Simulation summary

## C$_8$H$_6$N$_2$O$_2$Te$_4$ [P$\bar{1}$]
optB88-vdW results
electronic density of states near the Fermi level (within about 0.4 eV): 0.097 states/eV per atom

## Al$_5$As$_4$InN$_2$ [P3m1]
DFT (r2SCAN) results
electronic density of states near the Fermi level (within about 0.4 eV): 0.063 states/eV per atom

## AlAu$_6$Ga$_2$Sr$_3$Zn$_3$ [F222]
DFT (r2SCAN) results
electronic density of states near the Fermi level (within about 0.4 eV): 0.431 states/eV per atom

## magnesium manganese(III) oxide [Cmcm]
DFT (r2SCAN) results
electronic density of states near the Fermi level (within about 0.4 eV): 0.218 states/eV per atom
spin polarization around the Fermi energy: 90.37 %
largest on-site spin moment: 3.790 Bohr magnetons

## Ba$_8$Cd$_3$Cu$_3$Zn$_2$ [P1]
DFT (LDA) results
electronic density of states near the Fermi level (within about 0.4 eV): 0.793 states/eV per atom

## AlAsGa$_5$N$_5$ [P3m1], P = 12 GPa
r2SCAN+rVV10 results
electronic density of states near the Fermi level (within about 0.4 eV): 0.104 states/eV per atom

## CoHf$_2$In [P4/mmm], ferromagnetic (110) planes stacked antiferromagnetically
PBEsol+SOC results
electronic density of states near the Fermi level (within about 0.4 eV): 0.979 states/eV per atom
largest on-site spin moment: 0.549 Bohr magnetons
maximum on-site orbital magnetic moment (absolute value): 0.057 Bohr magnetons
energy relative to the ferromagnetically initialized state: -1.63 meV per Co atom

## Al$_2$Au$_3$GaTi$_3$Zn$_3$ [P$\bar{1}$]
DFT-PBEsol results
electronic density of states near the Fermi level (within about 0.4 eV): 0.591 states/eV per atom